PBEsol run on Zr3S (No. 182) finished: bulk modulus = 120 GPa
MACE-MPA-0 (machine-learned potential) run on Zr3RuZn2 (I4/mmm), I4/mmm order with 67% unlike pairs finished: bulk modulus = 126 GPa
HSE06 run on Pt3Si (No. 221) finished: bulk modulus = 258 GPa
SevenNet-l3i5 (machine-learned potential) run on MgHg3S2Se2 (No. 160), cell parameters taken from MgCd3S2Se2 finished: bulk modulus = 50 GPa
HSE06 run on MgNi2B2 (No. 139) finished: bulk modulus = 193 GPa
MACE-MPA-0+D3(BJ) (machine-learned potential) run on HfPt2S6 (No. 12) finished: bulk modulus = 50 GPa
r2SCAN run on Ta2VMo5 (No. 139) finished: bulk modulus = 248 GPa
PBEsol run on Al6NP4As (No. 156) finished: bulk modulus = 90 GPa
SevenNet-l3i5 (machine-learned potential) run on In5Ga3As8 (Pmm2), Pmm2 order with 38% unlike pairs finished: bulk modulus = 51 GPa
vdW-DF2 run on Ti2PSn (No. 194) finished: bulk modulus = 86 GPa
r2SCAN run on Cd3PbSe4 (Pm-3m), on the lattice of Cd3PbS4 finished: bulk modulus = 105 GPa
PET-MAD-S 1.6+D3(BJ) (machine-learned potential) run on Hf4Se5S3 (Pm) finished: bulk modulus = 34 GPa
SevenNet-l3i5 (machine-learned potential) run on MgAu2CoC (P4/mmm) finished: bulk modulus = 197 GPa
MACE-MPA-0 (machine-learned potential) run on SrNi2Ga2 (P4/nmm) finished: bulk modulus = 66 GPa
PBEsol run on Nb5Pt (C2/m) finished: bulk modulus = 207 GPa
Stillinger-Weber (force field) run on Zn2HgS2Te (No. 119) finished: bulk modulus = 81 GPa
SevenNet-l3i5 (machine-learned potential) run on Mn2Pd3Ni3 (No. 47) finished: bulk modulus = 146 GPa
PBEsol run on Ni3Bi (No. 139) finished: bulk modulus = 161 GPa
r2SCAN run on Ba2Fe2OSe2F2 (I4/mmm) finished: bulk modulus = 71 GPa
PBEsol run on HfPd7 (No. 225), under 3 GPa pressure finished: bulk modulus = 218 GPa
MACE-MPA-0 (machine-learned potential) run on CaPtO3 (No. 63) finished: bulk modulus = 146 GPa
SevenNet-0 (machine-learned potential) run on Hg2GePbP4 (No. 82) finished: bulk modulus = 55 GPa
HSE06 run on Au2ZnGa3 (No. 224) finished: bulk modulus = 89 GPa
r2SCAN run on LaAu2Zn2 (No. 139) finished: bulk modulus = 93 GPa
PBEsol run on Ti2TaMoRh2 (No. 99) finished: bulk modulus = 184 GPa
r2SCAN run on HfTi3N2 (No. 99) finished: bulk modulus = 196 GPa
PET-OMat-S (machine-learned potential) run on Cs2SrClI3 (No. 71) finished: bulk modulus = 11 GPa
PBEsol run on LaCdPS (No. 166) finished: bulk modulus = 66 GPa
PBEsol run on Ta4Mo3 (P6/mmm) finished: bulk modulus = 232 GPa
PBEsol run on Cs2KRbTe6 (No. 8) finished: bulk modulus = 16 GPa
r2SCAN run on Lu2ScInN (No. 123), cell parameters taken from Y2ScInN finished: bulk modulus = 81 GPa
GFN1-xTB (tight binding) run on ZrPd8 (No. 139) finished: bulk modulus = 136 GPa